Simulation summary

TASK gives near-interface Al_Si in SiO2/4H-SiC (polar faces) (in the 4H-SiC, 5.9 Å away from interface 1 with SiO2, Si face (0001)) (remark: one site in one model; shallow levels aren't counted) a stable charge with the Fermi level at the VBM of 4H-SiC of 0.00 e and a stable charge with the Fermi level at the CBM of 4H-SiC of -1 e.